Simulation summary

According to PBEsol+DMFT, VAgBaTe3 (P2_1/m) has a long-time d-shell moment in the paramagnet (maximum over sites) of 2.501 Bohr magnetons and a highest instantaneous on-site magnetic moment of the d electrons of 2.804 Bohr magnetons.